Crystal  Space group  System  experimental value  Method  Result
cubic nickel monosilicide (NiSi)  Fm-3m, No. 225  -  NiSi (B31 (MnP type), Pnma): density 5.86 g/cm³  PBE  calculated density 5.409 g/cm3; mean nearest-neighbour distance 2.370 angstrom; cell length a 4.741 angstrom; min. NN distance for Ni 2.370 angstrom
trigonal Ga2 S1 Se1  P3m1, No. 156  P3m1 ordered phase, 33% dissimilar pairs  -  PBE+D3(BJ)  calculated density 4.505 g/cm3; mean nearest-neighbour distance 2.418 angstrom